DFT-HSE06 gives Ti$_{2}$Mo$_{2}$Ru(110) surface (I4/mmm, no. 139) (film 4.4 angstroms in thickness) (remark: doubtful: it includes the strain energy of another functional's geometry) a surface energy of 2.8 J m-2.
HSE12 gives ordered Zr$_{0.5}$Ti$_{0.5}$O$_{2}$(100) surface (P-42$_{1}$m, no. 113) (film 7.1 angstroms in thickness) (remark: doubtful: it includes the strain energy of another functional's geometry) a surface energy of 1.1 J m-2.
DFT-r2SCAN gives MoPd$_{3}$(11-20) surface (R-3m, no. 166) (film 6.9 angstroms in thickness) a surface energy of 2.0 J m-2.
DFT-HSE06 gives the (100) surface of MgCdS2 (P-4m2) (6.1 Å film) a surface energy of 0.5 J m-2.